When a vacuum-separated ZrO2 (100) slab containing 6 cation planes and constructed from the antipolar orthorhombic structure (space group Pbca) (indexed on a 10.1 × 5.3 × 5.1 Å cell, with 1 H2O taken up on each face per 27 Å² cell) is calculated with r²SCAN+rVV10 (remark: not checked against measurements), the relative energy ΔE taking the bulk m-phase (P21/c) and isolated H2O at 0 K as zero is 289.4 meV per cation and the E_rel of the parent crystal (reference: bulk monoclinic P21/c) is 21.0 meV per cation.
When a freestanding Hf0.5Zr0.5O2 membrane with (111) faces and 2 cation layers, derived from the monoclinic P21/c polymorph (Hf and Zr in alternate planes, with 4 H2O taken up on each face per 49 Å² cell) is calculated with r²SCAN+rVV10 (remark: not checked against measurements), the relative energy ΔE taking the bulk m-phase (P21/c) and isolated H2O at 0 K as zero is -131.3 meV per cation.
We ran one-shot HSE06 on r²SCAN+rVV10 orbitals and geometries on a vacuum-separated HfO2 (100) slab containing 6 cation planes and constructed from the antipolar orthorhombic structure (space group Pbca) (indexed on a 10.0 × 5.2 × 5.0 Å cell, with 4 H2O taken up on each face per 26 Å² cell) (remark: not checked against measurements) and found that its relative energy ΔE taking the bulk m-phase (P21/c) and isolated H2O at 0 K as zero is -114.9 meV per cation and its E_rel of the parent crystal (reference: bulk monoclinic P21/c) is 56.9 meV per cation.